Q: What does rev-vdW-DF2 give for SiH2SiH2 on the mixed cobalt/silicon-terminated CoSi (100) surface?
A: The smallest bond length between Si of the adsorbate and Co of the surface is 2.25 angstrom, the shortest bond from adsorbate Si to surface Si is 2.34 angstrom, the smallest bond length between H of the adsorbate and Co of the surface is 1.53 angstrom, the longest silicon-hydrogen bond length in the adsorbate is 1.84 angstrom and the intramolecular Si–Si bond length of the adsorbed species is 2.35 angstrom.